DFT results

With OFR2, we obtain for antimony substituting for germanium (SbGe) (8-fold site) in Pd25Ge9 (space group P-3) (1/9 substitution) (remark: doubtful: it includes the strain energy of another functional's geometry) a substitutional energy of 0.34 eV. With PBEsol, we obtain for Li substituting for Pd in MgPtPd2 (space group P4/mmm) (1 in 16) a substitutional energy of -0.36 eV.